Calculated properties

According to r2SCAN+U+rVV10, NaYCoCl6 (P-31c) has an energy above hull of 14 meV/atom and a density of 2.89 g/cm³. At the r2SCAN+U+rVV10 shifted to the HSE06 gap level, monoclinic WMo$_2$O$_8$ (C2/m) shows a theoretical onset above band gap of 0.13 eV, an onset of direct absorption at 10 per μm of 0.83 eV, a direct absorption at 589 nm of 14 per μm and an efficiency of an ideal solar cell 0.5 μm thick by direct absorption of 12.5 %. At the r2SCAN level, alpha-Sr$_3$(PO$_4$)$_2$ shows a distance to the next valence band of 0.00 eV. According to r2SCAN, tetragonal Zr$_2$Ir$_9$Zn (P4/mmm) has a plasma frequency of 4.66 eV, a rms Fermi velocity of 3.84 ×10⁵ m/s, a resistivity times mean free path of 10.2 ×10⁻¹⁶ Ω m², a lowest plasma frequency of 3.54 eV, a highest plasma frequency of 5.12 eV and a resistivity times mean free path along best axis of 8.31 ×10⁻¹⁶ Ω m². At the r2SCAN level, Ra2CdRuO6 (Fm-3m) shows a volume of 15 Å³ per atom. At the r2SCAN shifted to the HSE06 gap level, monoclinic K(HF)(H$_2$PO$_4$) (P2$_1$/c) shows a refractive index at 589 nm (at 51° from a) of 1.44, a refractive index at 589 nm (along b) of 1.47 and a refractive index at 589 nm (at 25° from c) of 1.51. According to r2SCAN+U, orthorhombic NiFeTa$_4$O$_{12}$ (Cmmm) has an electron density of states mass of 3.3 m_e, an effective density of conduction states at 300 K of 1.5e+20 per cm³, a distance to the next conduction band of its spin of 0.03 eV, a hole mass of 18 m_e, a hole density of states mass of 17 m_e and an effective density of valence states at 300 K of 1.7e+21 per cm³. According to r2SCAN, monoclinic GeTa$_2$O$_6$ (Cc) has an electron density of states mass of 8.2 m_e, an effective density of conduction states at 300 K of 5.9e+20 per cm³, a distance to the next conduction band of 0.11 eV, a hole mass of 2.4 m_e, a hole density of states mass of 4.3 m_e and an effective density of valence states at 300 K of 2.3e+20 per cm³. At the r2SCAN level, orthorhombic KNiPaS$_3$ (Cmcm) shows a band centre from the valence band top (filled shells, Pa 5f) of -1.85 eV, an electrons per atom (filled shells, S 3p) of 4.5 and a band centre from the valence band top (filled shells, S 3p) of -3.83 eV. At the r2SCAN+rVV10 level, Th(NO3)2(OH)2·2H2O (C2/c) shows a mean Bader basin volume (Th) of 17.1 Å³, a mean Bader basin volume (N) of 5.4 Å³, a mean Bader basin volume (H) of 1.7 Å³ and a mean Bader basin volume (O) of 14.0 Å³. At the r2SCAN+rVV10 level, monoclinic Nb$_2$NiTe$_2$Se$_4$ (C2/m) shows a resistivity times mean free path along worst axis of 366 ×10⁻¹⁶ Ω m². At the HSE06 level, triclinic CoP$_4$O$_{12}$ (P-1) shows a theoretical least direct gap of 2.98 eV.